{"compound": "amorphous indium-zinc oxide (1:1 In:Zn)", "system": "In atom (bonded to 5 O; 3.93 Å from the defect) at interstitial H (charge -1; as H on metal; nearest metals Zn at 1.7 Å, In at 1.9 Å, Zn at 2.9 Å, Zn at 3.3 Å and Zn at 3.4 Å)", "method": "r2SCAN meta-GGA", "remark": "such values missed their lab check, which had only other elements; a learned potential made the glass; usually not the lowest form at this charge; includes a lasting rearrangement of the glass", "C_Q(¹¹⁵In) [MHz]": -167, "EFG tensor asymmetry": 0.65}
{"compound": "amorphous InGaZnO_x (In/Ga/Zn molar ratio 2/1/1)", "system": "In atom (bonded to 7 O; 3.90 Å from the defect) at an O vacancy holding one H (charge -1; as H on metal; the missing O was bonded to 1 In, 2 Ga and 1 Zn; nearest metals Ga at 1.6 Å, Ga at 1.6 Å, Zn at 2.1 Å, In at 2.1 Å and In at 3.7 Å)", "method": "r2SCAN meta-GGA", "remark": "such values missed their lab check, which had only other elements; a learned potential made the glass; it may ionize in a larger cell; metals trap two of the electrons, and in HSE06 such forms are almost never as stable as charge +1", "C_Q(¹¹⁵In) [MHz]": -334, "EFG tensor asymmetry": 0.83}
{"compound": "amorphous InGaZnO_x (In/Ga/Zn molar ratio 2/3/1)", "system": "In atom (neighbours O at 2.12, 2.14, 2.15, 2.19, 2.29 and 2.45 Å; nearest metal Ga at 3.16 Å; 2.88 Å from the defect) at interstitial H (charge +1; as a hydroxyl; nearest metals Ga at 2.5 Å, Zn at 2.6 Å, Zn at 2.8 Å, In at 2.9 Å and In at 2.9 Å)", "method": "LAK on r2SCAN geometries", "remark": "such values missed their lab check, which had only other elements; a learned potential made the glass", "C_Q(¹¹⁵In) [MHz]": -176, "EFG tensor asymmetry": 0.78}
{"compound": "amorphous In-Ga oxide (In:Ga = 3:1)", "system": "In atom (bonded to 5 O; to 6 O without the defect; 3.85 Å from the defect) at an O vacancy (charge +2; the missing O was bonded to 3 In; nearest metals In at 2.2 Å, In at 2.3 Å, In at 2.4 Å, Ga at 3.6 Å and Ga at 3.8 Å)", "method": "r2SCAN meta-GGA", "remark": "such values missed their lab check, which had only other elements; a learned potential made the glass; includes a lasting rearrangement of the glass", "C_Q(¹¹⁵In) [MHz]": -371, "EFG tensor asymmetry": 0.42}
{"compound": "amorphous indium-gallium oxide (2:1 In:Ga)", "system": "In atom (bonded to 6 O at 2.07 to 2.31 Å), defect-free, quenched sample 4", "method": "LAK on r2SCAN geometries", "remark": "such values missed their lab check, which had only other elements; a learned potential made the glass", "C_Q(¹¹⁵In) [MHz]": 158}
{"compound": "amorphous InGaZnO_x (In/Ga/Zn molar ratio 1/4/1)", "system": "In atom (bonded to 6 O at 2.02 to 2.44 Å), defect-free, quenched sample 4", "method": "LAK on r2SCAN geometries", "remark": "such values missed their lab check, which had only other elements; a learned potential made the glass", "C_Q(¹¹⁵In) [MHz]": -283}
{"compound": "amorphous indium-zinc oxide (2:1 In:Zn)", "system": "In atom (bonded to 5 O; 3.29 Å from the defect) at interstitial H (charge -1; as H on metal; nearest metals Zn at 1.6 Å, Zn at 2.4 Å, In at 2.7 Å, In at 3.3 Å and In at 3.4 Å)", "method": "r2SCAN meta-GGA", "remark": "such values missed their lab check, which had only other elements; a learned potential made the glass; usually not the lowest form at this charge", "C_Q(¹¹⁵In) [MHz]": 202, "EFG tensor asymmetry": 0.13}
{"compound": "amorphous InGaZnO_x (In/Ga/Zn molar ratio 10/1/1)", "system": "In atom (neighbours O at 2.11, 2.16, 2.18 and 2.22 Å; H at 1.76 Å; nearest metal In at 3.09 Å; 1.76 Å from the defect) at an O vacancy with one H 2.3 Å away (charge -1; as H on metal; the missing O was bonded to 3 In; the metals nearest to the vacant site are In at 1.5 Å, In at 1.9 Å, In at 2.3 Å, In at 3.1 Å and In at 3.5 Å)", "method": "r2SCAN meta-GGA", "remark": "such values missed their lab check, which had only other elements; a learned potential made the glass; it may ionize in a larger cell; metals trap two of the electrons, and in HSE06 such forms are almost never as stable as charge +1", "C_Q(¹¹⁵In) [MHz]": -329, "EFG tensor asymmetry": 0.75}
{"compound": "amorphous indium-gallium oxide (1:2 In:Ga)", "system": "In atom (with a share of the trapped electrons; neighbours O at 2.18, 2.21, 2.25 and 2.56 Å; nearest metal In at 3.06 Å; 3.71 Å from the defect) at interstitial H (charge -1; as a hydroxyl; nearest metals Ga at 2.4 Å, In at 2.8 Å, Ga at 2.9 Å, Ga at 3.1 Å and Ga at 3.4 Å)", "method": "LAK on r2SCAN geometries", "remark": "such values missed their lab check, which had only other elements; a learned potential made the glass; metals trap two of the electrons, and in HSE06 such forms are almost never as stable as charge +1", "C_Q(¹¹⁵In) [MHz]": -329, "EFG tensor asymmetry": 0.52}
{"compound": "amorphous indium-zinc oxide (5:1 In:Zn)", "system": "In atom (bonded to 6 O; to 5 O without the defect; 3.61 Å from the defect) at an O vacancy (charge +2; the missing O was bonded to 3 In and 1 Zn; nearest metals Zn at 1.3 Å, In at 2.3 Å, In at 2.4 Å, In at 2.9 Å and Zn at 3.2 Å)", "method": "LAK on r2SCAN geometries", "remark": "such values missed their lab check, which had only other elements; a learned potential made the glass; includes a lasting rearrangement of the glass", "C_Q(¹¹⁵In) [MHz]": -203}
{"compound": "amorphous In2O3", "system": "In atom (bonded to 6 O; 3.58 Å from the defect) at interstitial H (charge -1; as a hydroxyl; nearest metals In at 2.5 Å, In at 2.6 Å, In at 2.8 Å, In at 2.9 Å and In at 3.3 Å)", "method": "HSE06 on r2SCAN geometries", "remark": "such values missed their lab check, which had only other elements; a learned potential made the glass; it may ionize in a larger cell; metals trap two of the electrons, and in HSE06 such forms are almost never as stable as charge +1", "C_Q(¹¹⁵In) [MHz]": 88}
{"compound": "amorphous indium-zinc oxide (1:2 In:Zn)", "system": "In atom (bonded to 6 O; 2.98 Å from the defect) at interstitial H (charge -1; as H on metal; nearest metals Zn at 1.8 Å, In at 2.0 Å, Zn at 2.8 Å, Zn at 3.0 Å and In at 3.0 Å)", "method": "HSE06 on r2SCAN geometries", "remark": "such values missed their lab check, which had only other elements; a learned potential made the glass; usually not the lowest form at this charge", "C_Q(¹¹⁵In) [MHz]": -107}